Simulation summary

Crystal, Symmetry, Case, Method, Remark, Result, experimental value
HfWC, P3m1, -, DFT-r2SCAN, -, compression modulus 248 GPa, -
ZnTiN2, Pm, (100) surface, r2SCAN+rVV10, may be polar, surface energy 1.89 J/m², -
Mg3CdO4, I4/mmm, -, DFT-r2SCAN, -, crystal density 4.95 g/cm³; formation energy with respect to competing phases 101 meV/atom; atomisation energy per atom 4.64 eV per atom, -
CdSb2O6, P321, -, r2SCAN+rVV10, -, shear modulus G 65 GPa; Young's modulus of elasticity 172 GPa, -
TaNbSi, P4/mbm, (112) surface, DFT-r2SCAN, "on (112), C next to Ta, H to Nb and Ta", DFT-r2SCAN energy of side-by-side CH4 dissociation products -0.96 eV, -
Cu4O3, I41/amd, (114) surface, r2SCAN+U+rVV10, may be polar, surface energy 1.44 J/m², -
(110)-oriented Ti2Fe2Os2AlSb surface, P-4m2, ISPIN = 1, DFT-r2SCAN, may be polar, surface energy 2.92 J/m², -
Ba4Ir9O27, P-3m1, "double counting: following, kelvin: 600", "r2SCAN+DMFT at 600 K, paramagnetic", -, "DMFT bandgap Eg in the PM phase 0.0 eV; DMFT long-time local moment along one axis in the paramagnetic state, maximum over sites 0.19 μB; highest DMFT-calculated instantaneous local moment along the quantization axis 1.48 μB", -
Zr4C3N, R-3m, -, DFT-r2SCAN, -, atomic volume 12.8 Å³/atom, -
InBAs2, I-42d, -, r2SCAN+rVV10, -, magnetic moment per atom 0.00 μB/atom, -
zincblende beryllium sulfide, F-43m, -, DFT-r2SCAN, -, formation energy -1.22 eV per atom, formation enthalpy -55.8 kcal/mol (298 K)
ordered NiIn0.5Ga0.5, P6_3/mmc, -, DFT-r2SCAN, -, magnetic moment per atom 0.00 μB/atom, -